Calculated properties

We ran optPBE-vdW on Ag at the Mn position (Ag(Mn)) (12-fold site) in antiperovskite tetramanganese nitride (Pm-3m, No. 221) (1 in 32) (remark: doubtful: it includes the strain energy of another functional's geometry) and found that its substitutional energy is -0.43 eV.